Compound; Space group; Case; Theory; Result
ThNbGe2; Pnma; (010) surface; r2SCAN+rVV10; γ_surf 1.48 J/m^2
hexagonal GeSb4Te7; #164; Vac_Te (q = 0), Te-rich limit; r2SCAN+rVV10; E_f 1.51 eV